Computed values

La2Au (space group I4/mcm) by r2SCAN => average La Bader charge 0.83 e, average Au Bader charge -1.67 e
TbIrSi (space group Pnma, #62) by r2SCAN => abs. cross section per particle volume (small sphere in water, 400–700 nm) 12 μm²/μm³, abs. cross section per particle volume (small sphere in water, 700–1350 nm) 5.5 μm²/μm³
YSc2InO (space group P4/mmm, #123) by r2SCAN => unscreened free-carrier plasma energy ħω_p 3.62 eV, minimum unscreened ħω_p over polarizations 3.57 eV, lowest volume plasmon energy Ep 8.88 eV, −ε1/ε2 at 633 nm 0.14, fraction of incident sunlight absorbed by an opaque specimen 49 %, daylight transmittance of a 10 nm film 25 %
Ca3SnF2 (space group Cmcm, #63) by r2SCAN => stiffness matrix element C44 31.6 GPa, stiffness matrix element C55 38.5 GPa, stiffness matrix element C66 25.4 GPa